Simulation summary

r²SCAN predicts that a complex of interstitial H and a substitutional Bi atom (H_i–Bi_Si) in c-Si (charge 0, C3v symmetry, atom: the defect's H, with 1 Si as neighbours) has a highest local vibrational mode (LVM) frequency with only this atom allowed to move of 1811 cm-1, an Einstein wavenumber along the intermediate principal axis (all other atoms fixed) of 794 cm-1 and a lowest vibrational wavenumber from the single-atom partial Hessian (all other atoms frozen) of 792 cm-1. CCSD(T)//PBE0-D3(BJ) gives the gas-phase reaction Cu(acac)(thf) → Cu(acac) + THF (acac: acetylacetonato, thf: tetrahydrofuran) a bond dissociation energy at 298 K (as an enthalpy) of 92.7 kJ mol⁻¹. DLPNO-CCSD(T)/CBS//B3LYP-D4 plus ωB97M-V/SMD solvation predicts that the aqueous cleavage of the Si-O bond of SiH(OH)2-OSiH3 (a cluster model of hydrogen silsesquioxane) by water (3 further explicit waters, in pure water, associative path) (remark: this method missed its lab check; in ωB97M-V/SMD it lies below a neighboring minimum, so is no barrier from that side) has a Gibbs energy change at 25 °C on going from the separated reactants to transition state 1 (Si-O formation accompanied by 2 H transfers) of 93.9 kJ mol⁻¹ and a Gibbs free energy of TS2 (Si–O bond cleavage with H transfer) relative to the separated reactants at 25 °C of 83.8 kJ mol⁻¹. r²SCAN predicts that diffusion of interstitial As in monoclinic HfO2 (path: the lowest for long-range travel within one plane, charge -1) (remark: not checked against measurements) has a minimum eigenvalue of ΔPij = Pij(saddle) − ⟨Pij(ground state)⟩, averaged over orientations, P being the elastic dipole tensor (positive for expansion) of 3.4 eV, an intermediate principal component of the activation elastic dipole, saddle point minus orientation-averaged ground state (positive if it expands the crystal) of 14.8 eV and a highest principal value of the activation elastic dipole tensor (saddle point minus orientation-averaged ground state, positive for expansion) of 32.7 eV. r²SCAN predicts that Zn at the Σ13 (320) symmetric tilt grain boundary about [001] in fcc Cu (solute coverage of one atom per 0.69 nm²) (remark: not checked against measurements) has a free surface segregation energy E_seg (bulk Cu substitutional reference, most stable site on either fracture surface, exothermic negative) of -0.32 eV. HSE06-D3(BJ)//r2SCAN+rVV10 predicts that the etch step (*O)2SiF(OH) + HCl(g) → (*O)2SiClF + H2O(g) (HCl replacing OH) on amorphous SiO2 with a surface OH concentration of 4.1 × 10¹⁴ cm⁻² (initial first coordination shell of one Si: F at 1.59 Å and O at 1.59, 1.61, 1.63 Å, in-plane cell area 1.45 nm²) (remark: r2SCAN+rVV10 missed its lab check on barriers; one patch of a glass that a learned potential made; one site of one small amorphous model; the reference surface relaxed to a lower form; the surface is metastable, as it has a lower form) has a reaction barrier with respect to the adsorbed reactant of 0.80 eV, a transition-state energy relative to the separated reactants of 0.45 eV, a barrier for the reverse step, starting from the adsorbed products of 0.67 eV and an overall activation barrier including product desorption (maximum energy increase from any state to a subsequent one) of 0.80 eV. r2SCAN+rVV10 predicts that polar orthorhombic (Pca21) ZrO2 with Er on 18.8% of the cation sites and compensating vacancies on 4.69% of the O sites (unstressed, disorder represented by a single Zr26Er6O61 quasirandom cell) (remark: not checked against measurements; the polar phase is strongly distorted; a more distorted form of the stress-free polar phase is lower) has a B_VRH of 196 GPa and a VRH shear modulus of 81 GPa. HSE06 predicts that O interstitial in a stack of monoclinic HfO2(010) between two TiN(001) electrodes with 3.7 more O per nm² (2.3 Å deep in the electrode from interface 1, areal density 9.4×10¹³ cm⁻²) (remark: one site in one model; the defect moves or rebonds away from this site) has a charge state of the O atom by Bader charge partitioning of -1.42 e. r²SCAN predicts that Ag self-diffusion along the Σ11 (113)[1-10] symmetric tilt grain boundary in fcc Ag (remark: this method missed its lab check; may depend on the cell's width) has an Ag self-interstitial migration energy along [33-2] of 0.45 eV. PBEsol on r2SCAN geometries gives an extra In atom in amorphous SiO2 (charge 0, mean over cells' lowest sites) (remark: not checked against measurements; a learned potential made the glass) a solution energy referenced to bulk In of 2.47 eV and a solution energy relative to a free In atom of -0.25 eV. optB88-vdW//r2SCAN+rVV10 gives the reaction [C8H18O3P]* + Mo(CO)6 → [C8H18O3P]Mo(CO)5* + CO at a full inhibitor layer of octylphosphonic acid (bound by OctPO3H2 → PC8H18O3* + ½ H2; 5.4 per nm²), less one molecule per cell, on clean W(110) (surface cell area 1.48 nm²) (remark: not checked against measurements; from a constrained structure, not a true saddle; the reference layer relaxed to a lower form) a transition-state energy relative to the separated reactants of 4.48 eV and an energy barrier with respect to the adsorbed state of 5.19 eV. r²SCAN gives an O atom (bonded to 1 In, 1 Ga and 1 Zn; 3.57 Å from the defect) at interstitial H (charge -1; as a hydroxyl; nearest metals Ga at 2.3 Å, Ga at 2.5 Å, Zn at 2.8 Å, In at 2.9 Å and In at 3.0 Å) in non-crystalline InGaZnO4 (remark: such values missed their lab check; a learned potential made the glass; it may ionize in a larger cell; metals trap two of the electrons, and in HSE06 such forms are almost never as stable as charge +1; includes a lasting rearrangement of the glass) a NQCC C_Q for ¹⁷O of 4.37 MHz and an EFG asymmetry parameter η of 0.62.